Formula, Symmetry, System, Theory, Electronic density of states near the Fermi level (within about 0.2 eV) [states/eV per atom], Energy relative to the unstrained structure [meV per atom], Mean in-plane stress σ∥ (positive = tensile) [GPa]
AgCuPdSn, "Pm, No. 6", -1.2% biaxial strain in the (100) plane, PBEsol, 0.345, 2.542, -2.092